First-principles data

compound	symmetry	system	theory	volume [Å³/atom]
Ga$_2$AlNP$_2$	Imm2, no. 44	(001) biaxial strain, ε = -1%	DFT (PBEsol)	16